Calculated properties

Q: What does DFT-r2SCAN give for GaMn$_2$Sb in P4/nmm, #129?
A: The modulus of rigidity is 8 GPa and the elastic modulus is 22 GPa.

Task: estimate the DFT-r2SCAN result for GeMoO$_4$ in P-1, #2.
Answer: modulus of rigidity 140 GPa and elastic modulus 353 GPa

Task: estimate the DFT-r2SCAN result for AlO$_4$P in P2$_1$, #4.
Answer: modulus of rigidity 20 GPa and elastic modulus 44 GPa
In experiments on AlO4P (α-quartz type, P3121), the shear modulus is 33.02 GPa (298 K, Hill average from single-crystal constants, ultrasonic pulse).

Q: What does r2SCAN+U give for O$_5$SrV$_2$ in C2/c, #15?
A: The modulus of rigidity is 29 GPa and the elastic modulus is 74 GPa.

Task: estimate the r2SCAN+U result for BeCu$_3$Fe$_8$O$_{16}$ in C2, #5.
Answer: modulus of rigidity 69 GPa and elastic modulus 184 GPa

Q: What does DFT-r2SCAN give for AlF$_6$KLiRb in Pnma, #62?
A: The modulus of rigidity is 22 GPa and the elastic modulus is 58 GPa.

Task: estimate the DFT-r2SCAN result for Co$_3$Ge in P6$_3$/mmc, #194.
Answer: modulus of rigidity 58 GPa and elastic modulus 159 GPa

Q: What does DFT-r2SCAN give for TiTaMn6 in Fm-3m?
A: The modulus of rigidity is 58 GPa and the elastic modulus is 150 GPa.

Task: estimate the DFT-PBEsol result for Co$_4$MgNiSi$_2$ in P4/mmm, #123.
Answer: modulus of rigidity 85 GPa and elastic modulus 224 GPa

Task: estimate the DFT-r2SCAN result for Fe$_2$MgNi$_3$Sb$_3$ in P6$_3$mc, #186.
Answer: modulus of rigidity 28 GPa and elastic modulus 75 GPa

Task: estimate the DFT-r2SCAN result for AlInTe$_3$ in Cc, #9.
Answer: modulus of rigidity 14 GPa and elastic modulus 36 GPa

Q: What does DFT-r2SCAN give for CdMg$_4$S$_5$ in I-4m2, #119?
A: The modulus of rigidity is 20 GPa and the elastic modulus is 54 GPa.